TlAlF4 (space group P4/mmm) (+3% uniaxial strain along [001], other dimensions held) was studied in PET-OMAD-S (machine-learned potential), where its energy difference ΔE with respect to the unstrained lattice equals 2.981 meV per atom and its uniaxial stress (tension positive) equals 2.223 GPa. PdPtSn2 (space group Pmn21, No. 31) (sheared by +4.5% between the [010] and [100] axes) was studied in PET-OMat-S (machine-learned potential), where its energy difference ΔE with respect to the unstrained lattice equals 8.050 meV per atom and its shear stress equals 2.859 GPa. Within Tersoff (force field), ordered Ge0.2Si0.8 (space group R-3m, No. 166) (under uniaxial strain of +1.5% in the [1-100] direction, other dimensions fixed) is found to have an energy difference ΔE with respect to the unstrained lattice of 2.526 meV per atom and a uniaxial stress (tension positive) of 2.585 GPa. TaW2 (space group Fmmm, No. 69) ((001) biaxial strain, ε = -2.4%) was studied in EAM (force field), where its energy difference ΔE with respect to the unstrained lattice equals 30.13 meV per atom and its mean in-plane normal stress in the tension-positive convention equals -12.81 GPa. Within PET-OMat-S (machine-learned potential), ordered In0.5Ga0.5N (space group Cm, No. 8) (-1.5% uniaxial strain parallel to [100]) is found to have an energy difference ΔE with respect to the unstrained lattice of 1.827 meV per atom and a uniaxial stress (tension positive) of -2.886 GPa. Within Tersoff (force field), zinc-blende GaN ((110) biaxial strain, ε = +2.4%) is found to have an energy difference ΔE with respect to the unstrained lattice of 15.37 meV per atom and a mean in-plane normal stress in the tension-positive convention of 8.791 GPa. Within PBE, Rb2SnI6 (space group Fm-3m, No. 225) ((001) biaxial strain, ε = +1.2%) is found to have an energy difference ΔE with respect to the unstrained lattice of 0.354 meV per atom and a mean in-plane normal stress in the tension-positive convention of 0.103 GPa. Within PET-MAD-S 1.6 (machine-learned potential), SrMgS2 (space group R-3m, No. 166) (+2% uniaxial strain parallel to [11-20]) is found to have an energy difference ΔE with respect to the unstrained lattice of 2.151 meV per atom and a uniaxial stress (tension positive) of 1.554 GPa. A sheet of Hf2Zr2Se3S5 (+1.5% biaxial strain in its plane) was studied in PET-OMAD-S (machine-learned potential), where its energy difference ΔE with respect to the unstrained lattice equals 4.223 meV per atom and its average in-plane stress (tensile positive) equals 1.149 N/m. Ir3Co7 (space group P3m1, No. 156) ((0001) biaxial strain, ε = +0.5%) was studied in PET-OMat-S (machine-learned potential), where its energy difference ΔE with respect to the unstrained lattice equals 0.835 meV per atom and its mean in-plane normal stress in the tension-positive convention equals 2.159 GPa. In7AlP3Sb5 (space group P3m1, No. 156) ((0001) in-plane biaxial strain of +2.4%, no out-of-plane cell relaxation) was studied in vdW-DF2, where its energy difference ΔE with respect to the unstrained lattice equals 9.521 meV per atom and its mean in-plane normal stress in the tension-positive convention equals 1.679 GPa. Within Tersoff (force field), CSi3 (space group P3m1, No. 156) (+1.2% uniaxial strain parallel to [0001]) is found to have an energy difference ΔE with respect to the unstrained lattice of 1.781 meV per atom and a uniaxial stress (tension positive) of 3.307 GPa. A free-standing 2D crystal of C (in-plane uniaxial ε = +1%, ⊥ shortest lattice translation) was studied in rSCAN (remark: doubtful: the k-mesh, or the interpolation on it, may be too coarse), where its energy difference ΔE with respect to the unstrained lattice equals 1.677 meV per atom and its uniaxial stress (tension positive) equals 3.086 N/m. ordered Sn0.25Si0.25Ge0.5 (space group R3m, No. 160) ((0001) biaxial strain, ε = +0.8%) was studied in GFN1-xTB (tight binding), where its energy difference ΔE with respect to the unstrained lattice equals 1.135 meV per atom and its mean in-plane normal stress in the tension-positive convention equals 0.909 GPa. Ca3GeS (space group Imma, No. 74) (under uniaxial strain of -4.5% in the [010] direction, other dimensions fixed) was studied in r²SCAN, where its energy difference ΔE with respect to the unstrained lattice equals 11.80 meV per atom and its uniaxial stress (tension positive) equals -3.162 GPa. Within rev-vdW-DF2, GeSb2S4 (space group R3m, No. 160) ((0001) biaxial strain, ε = -0.8%) is found to have an energy difference ΔE with respect to the unstrained lattice of 0.966 meV per atom and a mean in-plane normal stress in the tension-positive convention of -0.801 GPa. CdHgPCl (space group Pmm2, No. 25) ((010) biaxial strain, ε = +2.4%) was studied in PBE+D3(BJ), where its energy difference ΔE with respect to the unstrained lattice equals 6.134 meV per atom and its mean in-plane normal stress in the tension-positive convention equals 1.407 GPa. ordered Hf0.5Zr0.5O2 (space group Pc, No. 7) ((001) in-plane biaxial strain of -1.5%, no out-of-plane cell relaxation) was studied in PBE, where its energy difference ΔE with respect to the unstrained lattice equals 8.133 meV per atom and its mean in-plane normal stress in the tension-positive convention equals -7.881 GPa. Within PET-OMat-S (machine-learned potential), zinc-blende ZnS ((001) biaxial strain, ε = -1.5%) is found to have an energy difference ΔE with respect to the unstrained lattice of 2.676 meV per atom and a mean in-plane normal stress in the tension-positive convention of -1.423 GPa. Ga3Al2InN3P3 (space group P31m, No. 157) ((11-20) biaxial strain, ε = -1.5%) was studied in LDA, where its energy difference ΔE with respect to the unstrained lattice equals 5.172 meV per atom and its mean in-plane normal stress in the tension-positive convention equals -3.681 GPa. V2WMoS8 (space group Pmm2, No. 25) ((010) in-plane biaxial strain of +1.5%, no out-of-plane cell relaxation) was studied in LDA, where its energy difference ΔE with respect to the unstrained lattice equals 5.989 meV per atom and its mean in-plane normal stress in the tension-positive convention equals 3.869 GPa. Within PET-OMAD-S (machine-learned potential), zinc-blende Si0.5Ge0.5 ((001) biaxial strain, ε = -0.75%) is found to have an energy difference ΔE with respect to the unstrained lattice of 0.972 meV per atom and a mean in-plane normal stress in the tension-positive convention of -0.979 GPa. Within r²SCAN, Ge3Si5 (space group Cmm2) (+0.8% uniaxial strain along [010]) is found to have an energy difference ΔE with respect to the unstrained lattice of 0.646 meV per atom and a uniaxial stress (tension positive) of 1.275 GPa. Within SevenNet-0 (machine-learned potential), NbRuCoAl (space group P4mm, No. 99) (under uniaxial strain of +2% in the [001] direction, other dimensions fixed) (remark: doubtful: it relaxed to a cell whose proportions differ from the given one's by over 8%) is found to have an energy difference ΔE with respect to the unstrained lattice of 4.269 meV per atom and a uniaxial stress (tension positive) of 4.806 GPa.